Simulation summary

AlFeMnNi (F-43m) was studied in r2SCAN, where its reflectivity for light of wavelength 450 nm equals 52 %, its reflectivity for light of wavelength 550 nm equals 53 %, its reflectivity for light of wavelength 633 nm equals 54 % and its reflectivity for light of wavelength 650 nm equals 55 %.
Au3Pd12Sn (P4/mmm) was studied in r2SCAN, where its reflectivity for light of wavelength 450 nm equals 57 %, its reflectivity for light of wavelength 550 nm equals 62 %, its reflectivity for light of wavelength 633 nm equals 65 % and its reflectivity for light of wavelength 650 nm equals 66 %.
Within r2SCAN, In6Mg5Zn (Immm) is found to have a reflectivity for light of wavelength 450 nm of 86 %, a reflectivity for light of wavelength 550 nm of 85 %, a reflectivity for light of wavelength 633 nm of 83 % and a reflectivity for light of wavelength 650 nm of 83 %.
Within r2SCAN, Cu2In7Sr3 (R-3m) is found to have a reflectivity for light of wavelength 450 nm of 60 %, a reflectivity for light of wavelength 550 nm of 64 %, a reflectivity for light of wavelength 633 nm of 66 % and a reflectivity for light of wavelength 650 nm of 67 %.
Within r2SCAN, AlAu4Mg2Zn (R-3m) is found to have a reflectivity for light of wavelength 450 nm of 84 %, a reflectivity for light of wavelength 550 nm of 82 %, a reflectivity for light of wavelength 633 nm of 74 % and a reflectivity for light of wavelength 650 nm of 73 %.
Ni2Zn9Zr3 (Immm) was studied in r2SCAN, where its reflectivity for light of wavelength 450 nm equals 49 %, its reflectivity for light of wavelength 550 nm equals 52 %, its reflectivity for light of wavelength 633 nm equals 53 % and its reflectivity for light of wavelength 650 nm equals 54 %.
In2LaNi4Y (Pmm2) was studied in r2SCAN, where its reflectivity for light of wavelength 450 nm equals 53 %, its reflectivity for light of wavelength 550 nm equals 55 %, its reflectivity for light of wavelength 633 nm equals 54 % and its reflectivity for light of wavelength 650 nm equals 55 %.
LaRu2SnP (P4/nmm) was studied in r2SCAN, where its reflectivity for light of wavelength 450 nm equals 46 %, its reflectivity for light of wavelength 550 nm equals 51 %, its reflectivity for light of wavelength 633 nm equals 56 % and its reflectivity for light of wavelength 650 nm equals 56 %.
Within r2SCAN, Au4Cu2Zn3 (C2/m) is found to have a reflectivity for light of wavelength 450 nm of 53 %, a reflectivity for light of wavelength 550 nm of 67 %, a reflectivity for light of wavelength 633 nm of 82 % and a reflectivity for light of wavelength 650 nm of 84 %.
Within r2SCAN, Au3Ca2Ge2 (C2/m) is found to have a reflectivity for light of wavelength 450 nm of 51 %, a reflectivity for light of wavelength 550 nm of 56 %, a reflectivity for light of wavelength 633 nm of 56 % and a reflectivity for light of wavelength 650 nm of 55 %.
SrCu2ZnGa (Imm2) was studied in r2SCAN, where its reflectivity for light of wavelength 450 nm equals 65 %, its reflectivity for light of wavelength 550 nm equals 76 %, its reflectivity for light of wavelength 633 nm equals 74 % and its reflectivity for light of wavelength 650 nm equals 73 %.
SSe2SiY4 (P2/m) was studied in r2SCAN, where its reflectivity for light of wavelength 450 nm equals 26 %, its reflectivity for light of wavelength 550 nm equals 29 %, its reflectivity for light of wavelength 633 nm equals 27 % and its reflectivity for light of wavelength 650 nm equals 26 %.
ordered Hf1.5Zr0.5Pd (P4mm) was studied in r2SCAN, where its reflectivity for light of wavelength 450 nm equals 56 %, its reflectivity for light of wavelength 550 nm equals 59 %, its reflectivity for light of wavelength 633 nm equals 62 % and its reflectivity for light of wavelength 650 nm equals 61 %.
AuLaPt (Imm2) was studied in r2SCAN, where its reflectivity for light of wavelength 450 nm equals 45 %, its reflectivity for light of wavelength 550 nm equals 42 %, its reflectivity for light of wavelength 633 nm equals 41 % and its reflectivity for light of wavelength 650 nm equals 41 %.
Within r2SCAN, BaRhBN (P4/nmm) is found to have a reflectivity for light of wavelength 450 nm of 32 %, a reflectivity for light of wavelength 550 nm of 35 %, a reflectivity for light of wavelength 633 nm of 39 % and a reflectivity for light of wavelength 650 nm of 41 %.
Co6MoNb (P-6m2) was studied in r2SCAN, where its reflectivity for light of wavelength 450 nm equals 68 %, its reflectivity for light of wavelength 550 nm equals 67 %, its reflectivity for light of wavelength 633 nm equals 65 % and its reflectivity for light of wavelength 650 nm equals 65 %.
Within r2SCAN, HfNV (P4/nmm) is found to have a reflectivity for light of wavelength 450 nm of 44 %, a reflectivity for light of wavelength 550 nm of 40 %, a reflectivity for light of wavelength 633 nm of 41 % and a reflectivity for light of wavelength 650 nm of 41 %.
Within r2SCAN, Nb4Ni4P4V (I4/m) is found to have a reflectivity for light of wavelength 450 nm of 49 %, a reflectivity for light of wavelength 550 nm of 51 %, a reflectivity for light of wavelength 633 nm of 52 % and a reflectivity for light of wavelength 650 nm of 53 %.
Ca2Ag3Zn4 (Fmmm) was studied in r2SCAN, where its reflectivity for light of wavelength 450 nm equals 75 %, its reflectivity for light of wavelength 550 nm equals 79 %, its reflectivity for light of wavelength 633 nm equals 81 % and its reflectivity for light of wavelength 650 nm equals 81 %.
In3PdSr2 (Cm) was studied in r2SCAN, where its reflectivity for light of wavelength 450 nm equals 54 %, its reflectivity for light of wavelength 550 nm equals 59 %, its reflectivity for light of wavelength 633 nm equals 60 % and its reflectivity for light of wavelength 650 nm equals 58 %.
Within r2SCAN, Zr2Pt2Zn (P4/mbm) is found to have a reflectivity for light of wavelength 450 nm of 48 %, a reflectivity for light of wavelength 550 nm of 52 %, a reflectivity for light of wavelength 633 nm of 50 % and a reflectivity for light of wavelength 650 nm of 52 %.
Within r2SCAN, niobium arsenide (Pnma) is found to have a reflectivity for light of wavelength 450 nm of 46 %, a reflectivity for light of wavelength 550 nm of 48 %, a reflectivity for light of wavelength 633 nm of 49 % and a reflectivity for light of wavelength 650 nm of 50 %.
Within r2SCAN, Rh2IrPt (Pmmm) is found to have a reflectivity for light of wavelength 450 nm of 77 %, a reflectivity for light of wavelength 550 nm of 80 %, a reflectivity for light of wavelength 633 nm of 80 % and a reflectivity for light of wavelength 650 nm of 81 %.
AgBa4Pt (P4/mmm) was studied in r2SCAN, where its reflectivity for light of wavelength 450 nm equals 11 %, its reflectivity for light of wavelength 550 nm equals 42 %, its reflectivity for light of wavelength 633 nm equals 61 % and its reflectivity for light of wavelength 650 nm equals 64 %.